Computed values

HSE06 hybrid DFT run on β-Si3N4, Y on the Si site, charge +1, spin 1, about Cs symmetry, nucleus: N with 3 Si at 1.73 to 1.75 Å, 2.59 Å from the atom with the most spin finished: p-orbital spin population in the atom's PAW sphere = 0.081 electrons
HSE06 hybrid DFT run on N2 O1 Si2 in Cmc21, Si-site vacancy neighboring an O-site vacancy, charge -3, spin 1/2, about C1 symmetry, nucleus: O with 2 Si at 1.63 Å, 3.83 Å from the atom with the most spin finished: p-orbital spin population in the atom's PAW sphere = 0.002 electrons
HSE06 hybrid DFT run on low quartz (SiO2), Nb on the Si site, charge -1, spin 1, about C2 symmetry, nucleus: O with 1 Si at 1.58 Å and 1 Nb at 1.97 Å, 1.97 Å from the atom with the most spin, mean of 2 alike finished: p-orbital spin population in the atom's PAW sphere = 0.018 electrons
HSE06 hybrid DFT run on Hf1 O4 Zr1 in Pc, N in an interstitial position, polar orthorhombic phase, Hf and Zr in alternate (001) planes, charge 0, spin 1/2, about C1 symmetry, nucleus: O with 1 N at 1.34 Å, 2 Zr at 2.10 to 2.16 Å and 1 Hf at 2.74 Å, 1.34 Å from the atom with the most spin finished: p-orbital spin population in the atom's PAW sphere = 0.146 electrons
HSE06 hybrid DFT run on β-Ga2O3, Cu on the Ga site, charge -1, spin 1/2, on the Ga site with 6 O at a mean 2.00 Å, about C1 symmetry, nucleus: O with 3 Ga at 1.83 to 2.01 Å and 1 Cu at 2.25 Å, 2.25 Å from the atom with the most spin finished: p-orbital spin population in the atom's PAW sphere = 0.010 electrons
HSE06 hybrid DFT run on cubic In2O3, Mn on the In site, charge 0, spin 2, on the In site with 6 O at a mean 2.19 Å, about C2 symmetry, nucleus: O with 3 In at 2.10 to 2.18 Å and 1 Mn at 2.30 Å, 2.3 Å from the atom with the most spin, mean of 2 alike finished: p-orbital spin population in the atom's PAW sphere = 0.038 electrons
HSE06 hybrid DFT run on monoclinic HfO2 in P21/c, Si on Hf's site, charge -1, spin 1/2, about C1 symmetry, nucleus: O with 3 Hf at 2.07 to 2.15 Å, 2.66 Å from the atom with the most spin finished: p-orbital spin population in the atom's PAW sphere = 0.017 electrons
HSE06 hybrid DFT run on Ga1 In1 O4 Zn1 in P2/m, Ga self-interstitial, Ga and Zn ordered in rows, charge +2, spin 1/2, about Cs symmetry, nucleus: O with 1 Ga at 2.00 Å and 3 In at 2.12 to 2.21 Å, 2.12 Å from the atom with the most spin (remark: this charge is never the stable one) finished: p-orbital spin population in the atom's PAW sphere = 0.049 electrons
HSE06 hybrid DFT run on alpha-Al2O3 in R-3c, C on Al's site next to a vacancy of Al, charge +2, spin 2, about C1 symmetry, nucleus: O with 4 Al at 1.86 to 2.06 Å, 2.41 Å from the atom with the most spin (remark: the ground state is unsure) finished: p-orbital spin population in the atom's PAW sphere = 0.148 electrons
HSE06 hybrid DFT run on rutile TiO2 in P42/mnm, Fe on the Ti site, charge -2, spin 2, about D2h symmetry, nucleus: O with 2 Ti at 1.86 Å and 1 Fe at 2.10 Å, 2.1 Å from the atom with the most spin, mean of 4 alike finished: p-orbital spin population in the atom's PAW sphere = 0.023 electrons
HSE06 hybrid DFT run on zincite (ZnO), As on the Zn site, charge +2, spin 1/2, about C3v symmetry, nucleus: O with 1 As at 1.79 Å and 3 Zn at 2.16 Å, 1.79 Å from the atom with the most spin (remark: this charge is never the stable one) finished: p-orbital spin population in the atom's PAW sphere = 0.047 electrons